{"formula": "I4₁/amd BaCu₂O₂ (001)/I4̄2m Cu₂CdSnS₄ (001)", "xc": "r2SCAN+rVV10", "W_sep [J m⁻²]": 1.13, "shortest distance across the interface [Å]": 1.90, "interface dipole potential step ΔV [eV]": -1.50}
{"formula": "C substituting for Si at the ZrSi₂(010)/Si(001) interface", "case": "1.69×10¹⁴ per cm²", "xc": "HSE", "remark": "another sort of site lies lower; a lone dopant may differ; an idealized interface; the same calculation in r2SCAN failed its lab check", "electron Schottky barrier height shift, doped minus undoped [eV]": 0.13}
{"formula": "NiAl (110) bonded to rutile-structured TiO₂ (110)", "xc": "r2SCAN+rVV10", "interlayer distance at the interface [Å]": 1.47}
{"formula": "ScB₁₂/6H-SiC (0001) metal-semiconductor junction", "xc": "r²SCAN", "interface energy [J m⁻²]": 1.44}
{"formula": "GeI2 on GaS", "xc": "r2SCAN+rVV10 with HSE06 band edges", "ΔEc (GeI₂ relative to GaS) [eV]": -0.075}
{"formula": "Cmcm BaCu4S3(010) on R-3m RbTmO2(10-14)", "xc": "r2SCAN+rVV10", "W_sep [J m⁻²]": 0.75, "shortest distance across the interface [Å]": 2.47, "interface dipole potential step ΔV [eV]": 0.24}
{"formula": "I4₁/a HfGeO₄ (001) on a Fm3̄m SrS (100) substrate", "xc": "r2SCAN+rVV10 with HSE06 band edges", "ΔEv (HfGeO₄ relative to SrS) [eV]": -2.98, "ΔEc (HfGeO₄ relative to SrS) [eV]": -0.15}
{"formula": "P4/nmm SnO(001) on Pbca PdSe2(001)", "xc": "r2SCAN+rVV10", "W_sep [J m⁻²]": 0.30, "shortest distance across the interface [Å]": 3.52, "interface dipole potential step ΔV [eV]": -0.64}
{"formula": "Fm3̄m ZrN (100)/Pm3̄m NbO (100)", "xc": "r2SCAN+rVV10", "W_sep [J m⁻²]": 2.35, "shortest distance across the interface [Å]": 2.18, "Φ(ZrN) − Φ(NbO) [eV]": -0.88}
{"formula": "P4/mmm FeNi (101)/P3̄c1 Mg₄Ta₂O₉ (0001) interface", "xc": "r2SCAN+rVV10 with HSE06 band edges", "remark": "this method failed a lab check: a barrier's change between two metals on one substrate", "electron injection barrier [eV]": 2.01, "hole injection barrier [eV]": 3.87}
{"formula": "P6₃/mmc BN (0001)/monolayer ZrS₂", "xc": "r2SCAN+rVV10", "remark": "this method missed its lab check", "electronic contribution to the film's out-of-plane dielectric constant": 2.72}
{"formula": "P63/mcm Hf5Ge3(10-11) on P4mm PbTiO3(210)", "xc": "r2SCAN+rVV10", "remark": "this method failed a lab check: work of separation", "W_sep [J m⁻²]": 2.95}
{"formula": "C2/c Ba₂ZnO₃ (001) on a R3̄m CaCN₂ (011̄2) substrate", "xc": "r2SCAN+rVV10 with HSE06 band edges", "ΔEv (Ba₂ZnO₃ relative to CaCN₂) [eV]": -0.50, "ΔEc (Ba₂ZnO₃ relative to CaCN₂) [eV]": -0.89}
{"formula": "Pm-3m MgAg(110) on P42/n Zr3Si(110)", "xc": "r2SCAN+rVV10", "W_sep [J m⁻²]": 2.69, "shortest distance across the interface [Å]": 2.85, "Φ(MgAg) − Φ(Zr₃Si) [eV]": 0.40}
{"formula": "TeO₂/HfS₃ bilayer", "xc": "HSE06 with r2SCAN's spin-orbit shift", "computed bandgap of HfS₃ [eV]": 1.937, "computed bandgap of TeO₂ [eV]": 3.665}
{"formula": "Mo0.25W0.75S2 on PtS2", "xc": "r2SCAN+rVV10", "binding energy Eb [meV/Å^2]": 16.09, "van der Waals gap [Å]": 3.393, "potential step due to the interface dipole [eV]": -0.019}
{"formula": "Fddd RuGa₂ (001)/Fm3̄m GeTe (111)", "xc": "r2SCAN+rVV10", "W_sep [J m⁻²]": 1.40, "shortest distance across the interface [Å]": 2.33, "interface dipole potential step ΔV [eV]": 0.11}
{"formula": "P6₃/mmc AlTi₄N₃ (0001)/Cmc2₁ Ge₂ON₂ (100)", "xc": "r2SCAN+rVV10", "remark": "this method failed a lab check: work of separation", "W_sep [J m⁻²]": 4.52}
{"formula": "largely disordered TlZr/a-Al₂O₃ stack, with 4.5 O/nm² at the interface", "xc": "r²SCAN", "remark": "a learned potential made the glass; this method failed its lab check", "Φm,eff [eV]": 3.699}
{"formula": "RuAl(110) on YOF(0001) (rhombohedral oxyfluoride structure)", "xc": "r2SCAN+rVV10", "remark": "this method failed a lab check: a work of adhesion's change between two substrates", "W_sep [J m⁻²]": 0.48, "metal–substrate work of adhesion Wa (not exceeding 2σ_metal) [J m⁻²]": 0.48, "equilibrium contact angle [deg]": 145}
{"formula": "R3̄m PdCoO₂ (011̄2)/Immm Li₂PdO₂ (001)", "xc": "r2SCAN+rVV10", "remark": "this method failed a lab check: work of separation", "W_sep [J m⁻²]": 0.85}
{"formula": "WIr₃/ZnSe (001) metal-semiconductor junction", "xc": "r²SCAN", "interface energy [J m⁻²]": 1.83}
{"formula": "R-3m Sb(0001) on Fm-3m Th(111)", "xc": "r2SCAN+rVV10", "W_sep [J m⁻²]": 1.27, "shortest distance across the interface [Å]": 3.13, "Φ(Sb) − Φ(Th) [eV]": 0.54}
{"formula": "monolayer MoS2 on Cu(100)", "xc": "r2SCAN+rVV10", "ideal work of separation (unrelaxed) [J m⁻²]": 1.091, "equilibrium interlayer distance deq [Å]": 2.243, "contact work function [eV]": 4.677, "vacuum-level shift ΔE_vac upon sheet adsorption [eV]": 0.109}
{"formula": "Sc₅Sn₃/α-Ga₂O₃ (0001) metal-semiconductor junction", "xc": "r²SCAN", "interface energy [J m⁻²]": -4.51}
{"formula": "PtSeTe/Mo₀.₂₅W₀.₇₅Te₂ bilayer", "xc": "r2SCAN+rVV10 with HSE06 band edges", "ΔEc (PtSeTe relative to Mo₀.₂₅W₀.₇₅Te₂) [eV]": -0.026}
{"formula": "crystalline Zr3Tl on amorphous ZrO2", "xc": "r2SCAN with HSE06 band edges", "remark": "a learned potential made the glass; doubtful", "hole injection barrier [eV]": 4.25}
{"formula": "Rh(001) on Ru-ended RuSi(111) (caesium chloride structure)", "xc": "r2SCAN+rVV10", "interlayer distance at the interface [Å]": 1.83}
{"formula": "Ag (111) bonded to Sr₂TiO₄ (001)", "xc": "r2SCAN+rVV10", "interlayer distance at the interface [Å]": 2.72}
{"formula": "In₀.₈₁₂₅Ga₀.₁₈₇₅As₀.₇₅P₀.₂₅/In₀.₅Ga₀.₅As, strained to InP (001)", "xc": "HSE06+SOC", "ΔEc (In₀.₅Ga₀.₅As relative to In₀.₈₁₂₅Ga₀.₁₈₇₅As₀.₇₅P₀.₂₅) [eV]": 0.028, "ΔEv (In₀.₈₁₂₅Ga₀.₁₈₇₅As₀.₇₅P₀.₂₅ relative to In₀.₅Ga₀.₅As) [eV]": -0.044, "computed bandgap of In₀.₈₁₂₅Ga₀.₁₈₇₅As₀.₇₅P₀.₂₅ [eV]": 0.668, "computed bandgap of In₀.₅Ga₀.₅As [eV]": 0.652}
{"formula": "PdAs₂/c-BN (110) metal-semiconductor junction", "xc": "r²SCAN", "interface energy [J m⁻²]": 3.90}
{"formula": "interface between a-Al₀.₇Zr₀.₃O₁.₄₁N₀.₁₆ and GaN", "xc": "r²SCAN", "remark": "a learned potential made the glass", "insulator density [g/cc]": 3.727, "insulator ε∞": 3.406}